DFT results

Within r2SCAN, scheelite-type VYO₄ is found to have an electronic permittivity of 4.62. Within r2SCAN, trigonal Zn₂SrAs₂ in P3̄m1 is found to have an electronic permittivity of 10.73. Within r2SCAN, Ac2Ge3O9 in I23 is found to have an electronic permittivity of 3.83, a lowest optical vibration at Γ of 81 cm⁻¹, a highest vibration at Γ, with the longitudinal shift of 706 cm⁻¹ and a mean frequency of the polar vibrations of 210 cm⁻¹. tetragonal VGaO₄ in I4₁md was studied in r2SCAN, where its electronic permittivity equals 7.90, its lowest optical vibration at Γ equals -288 cm⁻¹ and its highest vibration at Γ, with the longitudinal shift equals 844 cm⁻¹.